DFT results

Ni at the Mo Σ3 (112) symmetric tilt GB with [1-10] tilt axis (bcc), one solute atom per 0.73 nm² / r²SCAN (remark: this method missed its lab check) / E_seg,min (from a bulk Mo substitutional site, negative if bound) -0.43 eV